rhombohedral La4Ti3O12 in R-3, rhombohedral, tantalum substituting for titanium (site 2 of 2), 1 in 6 by DFT-PBEsol -> total spin magnetic moment of the cell 1 μ_B, largest on-site spin moment 0.261 μ_B
tetragonal BeHgGeSe4 in I-4, tetragonal, neutral mercury monovacancy, 35-atom cell by r²SCAN+D3(BJ)-ATM -> total spin magnetic moment of the cell 2 μ_B, largest on-site spin moment 0.207 μ_B
monoclinic indium vanadate in C2/m, monoclinic, silver substituting for indium (site 2 of 2), 1 in 4 by PBEsol+U -> total spin magnetic moment of the cell 1.999 μ_B, largest on-site spin moment 0.697 μ_B
orthorhombic Cd2SSe in Pmm2, orthorhombic, bismuth substituting for sulfur (site 2 of 2), 1 in 6 by DFT-r2SCAN -> total spin magnetic moment of the cell 0.998 μ_B, largest on-site spin moment 0.302 μ_B
cubic Rb2NaAlH6 in Fm-3m, cubic, germanium substituting for aluminum, 1 in 4 by TM (remark: doubtful) -> total spin magnetic moment of the cell 0.481 μ_B, largest on-site spin moment 0.086 μ_B
tetragonal gallium niobate in I-4, tetragonal, germanium substituting for gallium, 1 in 4 by DFT-PBEsol -> total spin magnetic moment of the cell 1 μ_B, largest on-site spin moment 0.265 μ_B
rhombohedral Sn3GeSi2N8 in R3m, rhombohedral, neutral silicon antisite on the nitrogen site (next to 1 Ge), 28-atom cell by optB88-vdW (remark: doubtful) -> total spin magnetic moment of the cell 0.248 μ_B, largest on-site spin moment 0.053 μ_B
BiInO3 in Pnma, Cd substituting for Bi, 1 in 8 by BEEF-vdW -> total spin magnetic moment of the cell 0.927 μ_B, largest on-site spin moment 0.051 μ_B